Computed values

Crystal	Space group	Case	Functional	Remark	Result
Fe3PtN	Pm-3m	-	PET-OMat-S (machine-learned potential)	-	bulk modulus 175 GPa
Ta₃Si₅C₈	P3m1, No. 156	Nb-for-Ta substitution (Nb_Ta) (site 1 of 3), 16.7% Nb	r2SCAN	-	unit cell dimension a 3.175 Å; lattice parameter c 21.63 Å; ⟨d⟩ from the doped site to its 4 NNs 2.077 Å; volume change per atom 0.035 %
In2GaAlTe4	C2	(100) surface, 17.6 Å film	PBEsol	doubtful: the cells may differ in a second way, such as a distortion that only some of them made, so their differences needn't come from the stated change	surface energy γ 0.28 J m-2
ordered CaPb₂TeSe₁.₅S₀.₅	Pmmm, No. 47	-	PBEsol	-	m_e* 0.19 mₑ
IrRh₅Pt₂Al₈	Fmmm, No. 69	-	r2SCAN	doubtful: the k-mesh, or the interpolation on it, may be too coarse	unit cell dimension a 6.419 Å; b lattice parameter 8.219 Å; lattice parameter c 16.44 Å
BaIr₂GaSn	P4/nmm, No. 129	neutral Ga vacancy defect (Vac_Ga), 30-atom cell	r2SCAN	-	average displacement of first-nearest-neighbor atoms away from the defect site 0.177 Å; maximum host-atom displacement 0.186 Å
RuPdZnGa	F4̄3m, No. 216	-	r2SCAN+rVV10	-	D(E) averaged from about 0.4 eV below to about 0.4 eV above E_F 0.334 states/eV per atom
Pd5Ag	-	(010) film, about 12 Å thick	HSE06	-	D(E) averaged from about 0.2 eV below to about 0.2 eV above E_F 0.856 states/eV per atom
Sn₂Si₄CGe₅	R3, No. 146	-	PBEsol	-	D(E) averaged from about 0.4 eV below to about 0.4 eV above E_F 0.170 states/eV per atom; VRH shear modulus G 42.05 GPa; Hill-averaged Young's modulus 106.5 GPa; single-crystal elastic constant C11 127.8 GPa; single-crystal elastic constant C12 48.86 GPa; single-crystal elastic constant C13 39.99 GPa
Fe₃Sn	-	slab cut parallel to the (101̄0) plane, about 9 Å thick, with Ge for the outermost Sn	r2SCAN	-	magnetic moment 1.92 μB per atom
Nb₃Ir₄Zn	P4/mmm, No. 123	-	HSE06	doubtful: it includes the strain energy of another functional's geometry	enthalpy of formation -0.58 eV atom⁻¹
BaSbAsO₆(112̄0) surface	P312, No. 149	10.3 Å film	HSE06	-	computed band gap E_g 4.41 eV
HfSe3	P21/m	Cr substituting for Hf, 1 in 8	r2SCAN+rVV10	-	unit cell dimension a 5.446 Å; b lattice parameter 3.693 Å; lattice parameter c 9.438 Å; ⟨d⟩ from the doped site to its 8 NNs 2.694 Å; volume change per atom -0.479 %
HfPd₄Te₅Se₅	P3m1, No. 156	neutral Te vacancy defect (Vac_Te) (site 3 of 5), 45-atom cell	r2SCAN+rVV10	-	average displacement of first-nearest-neighbor atoms away from the defect site -0.048 Å; maximum host-atom displacement 0.193 Å
In5Al3P7Sb	Pm	-	DSH	-	computed largest gap near E_F 1.417 eV; computed gap between the highest occupied and lowest unoccupied levels 1.417 eV
Mo₃Ag(010) surface	Cmmm, No. 65	8.7 Å film	PET-OMat-S (machine-learned potential)	-	surface energy γ 1.97 J m-2
CaIrGaSn(010) surface	Cmc2₁, No. 36	10.5 Å film	HSEsol+SOC	-	computed band gap E_g 0.00 eV
NiAgCu₆	Pm, No. 6	-	MS0	-	D(E) averaged from about 0.4 eV below to about 0.4 eV above E_F 0.443 states/eV per atom
LaPt₂Zn₃	P6/mmm, No. 191	Ag-for-Zn substitution (Ag_Zn), 1 in 18	LDA	-	D(E) averaged from about 0.4 eV below to about 0.4 eV above E_F 0.477 states/eV per atom
Bi2InSb3Te9	P3m1	neutral Te vacancy (site 4 of 9), 45-atom cell, from the pure elements	LDA	doubtful: it includes the strain energy of another functional's geometry	energy of formation 2.13 eV
Nb2CN	Cmc21	(110) surface, 12.4 Å film	r2SCAN+SOC	-	D(E) averaged from about 0.2 eV below to about 0.2 eV above E_F 0.452 states/eV per atom
HfAu₅(100) surface	C2/m, No. 12	17.6 Å film	HSE12s	-	electron work function 4.89 eV
BaMg4Ge2Si	P4/mmm	neutral Ge vacancy, 32-atom cell, from the pure elements	LDA	doubtful: it includes the strain energy of another functional's geometry	energy of formation 1.94 eV
CoSnF₆	R3̄, No. 148	Cu-for-Co substitution (Cu_Co), 1 in 4	r2SCAN	doubtful: the run may have ended in a false, metastable or unconverged electronic or spin state	energy of substitution 1.68 eV